Computed values

Task: estimate the r²SCAN result for triclinic RhSi₄P₄ (P1, triclinic).
Answer: permittivity at 633 nm (ε1) 8.9 and permittivity at 633 nm (ε2) 2.4

Task: estimate the r²SCAN result for tetragonal CuMn₂Ti₃ (P4/mmm, tetragonal).
Answer: permittivity at 633 nm (ε1) -0.67 and permittivity at 633 nm (ε2) 14

Task: estimate the r²SCAN result for rhombohedral TaZr₃C₂N₂ (R3̄m, rhombohedral).
Answer: permittivity at 633 nm (ε1) -7.1 and permittivity at 633 nm (ε2) 2.9

Q: What does r²SCAN give for cubic AuTi₃O (Pm3̄m, cubic)?
A: The permittivity at 633 nm (ε1) is 1.4 and the permittivity at 633 nm (ε2) is 21.